Simulation summary

the (101) Cu2ZnI4 surface (I-42m) (film thickness 5.3 Å) was studied in r2SCAN+D3(BJ)-ATM, where its conduction band minimum below the vacuum level equals 2.58 eV.
The neutral Au_La defect (7-fold site) in La4Au2Ag3 (P-3m1) (calculated in a cell of 36 atoms) was studied in PBEsol, where its average nearest-neighbor outward relaxation at the defect site equals 0.008 Å and its largest atomic shift in the host crystal equals 0.463 Å.
Within rVV10, Bi substituting for Te in 1T-NbTe2 (P-3m1) (5.56% Bi) (remark: doubtful: the cells may differ in a second way, such as a distortion that only some of them made, so their differences needn't come from the stated change) is found to have a DOS within ~0.4 eV of EF of 0.530 states/eV per atom.
the (100) CdHg4Te5 surface (Imm2) (film thickness 9.2 Å) was studied in r²SCAN, where its calculated smallest valence-to-conduction band gap at the same k-point equals 1.077 eV. Experimentally, bulk Hg0.8Cd0.2Te (alloy, F-43m) has a band gap of 0.16 eV (298 K, optical absorption).